First-principles data

We ran WC on SnPb₂O₆ in C2/m and found that its E_f is -1.12 eV per atom.
When B₆N₅Sb in Cm is calculated with revPBE (remark: doubtful: it includes the strain energy of another functional's geometry), the E_f is -0.46 eV per atom.
We ran PBE on La₂YAlO₆ in R-3 and found that its E_f is -3.34 eV per atom.
We ran PBEsol on CdPd₆Au in P4/mmm and found that its E_f is -0.15 eV per atom.
When La₃GaN₄ in Pm-3m is calculated with MACE-MPA-0 (machine-learned potential), the E_f is -0.82 eV per atom.
When Pb₃SSeTe in P3m1 is calculated with PET-OMat-S (machine-learned potential), the E_f is -0.50 eV per atom.
When GaBAs₂ in P-4m2 is calculated with r²SCAN, the E_f is -0.09 eV per atom.
We ran r2SCAN+rVV10 on ordered In₀.₅Ga₀.₅Sb in P3m1 and found that its E_f is -0.16 eV per atom.
We ran PBE+U on KNaMnO₂ in Cccm and found that its E_f is -1.69 eV per atom.
When Na₉Pb₄ in Cmcm is calculated with PBEsol, the E_f is -0.16 eV per atom. When Na9Pb4 (P63/mmc) is measured, the formation enthalpy is -272 kJ/mol (298 K).
We ran PW91 on CuGaS2 in R3m (remark: doubtful: it includes the strain energy of another functional's geometry) and found that its E_f is -0.42 eV per atom.
We ran PBE on PtAuPd₂Zn₄ in Pmmm and found that its E_f is -0.51 eV per atom.
When HfPtSe3Te in P3m1 is calculated with optB88-vdW, the E_f is -0.89 eV per atom.
We ran PET-MAD-S 1.6 (machine-learned potential) on GeSb₂Te₄ in R3m (remark: doubtful: it includes the strain energy of another functional's geometry) and found that its E_f is -0.10 eV per atom. As measured, GeSb2Te4 (layered tetradymite-like, R-3m) has a formation enthalpy of -79.14 kJ/mol (298 K, silver-saturated, extrapolated from 455-505 K, EMF of galvanic cells).
We ran r2SCAN+D3(BJ) on WHfS₃Se in P3m1 and found that its E_f is -1.17 eV per atom.
When ZnB₄Ge in Pmmm is calculated with PBEsol, the E_f is 0.41 eV per atom.